1. ScBiFe2O6 (space group R3): rSCAN theoretical smallest direct gap 1.640 eV
2. Mg2CdZnO4 (space group P3m1), biaxial ε∥ = +2.4%, (11-20) plane: PBE energy relative to the unstrained cell 7.706 meV/atom, mean in-plane stress, positive in tension 4.068 GPa
3. water (space group P42nm), ε = +3.6% along [001], all other strain components zero: HSE06 theoretical band gap 7.46 eV [experiment: unstrained H2O (ice, P63/mmc): optical gap 7.4 eV (ultraviolet absorption edge)]
4. Mg4CdO5 (space group Immm), P = 8 GPa: SevenNet-l3i5+D3(BJ) (machine-learned potential) (remark: without LO-TO splitting) top optical phonon 654 cm⁻¹
5. Zn2Hg2S3Se (space group Pmm2), +0.8% uniaxial strain along [100]: HSE06@PBE theoretical smallest direct gap 1.168 eV
6. Ge (space group Ia-3), at 1 GPa: Tersoff (force field) lowest optical phonon at the zone centre (negative if imaginary) 112.5 cm⁻¹
7. CrMoN2 (space group P-3m1), in the NbMoN2 lattice: PW91 density of states within about 0.2 eV of the Fermi level 0.731 states/eV per atom, spin polarisation near the Fermi level 35.17 %, largest spin moment on one atom 1.263 μB
8. NiAgAl2 (space group R-3m): PBE mean Fermi velocity 7.471 10⁵ m/s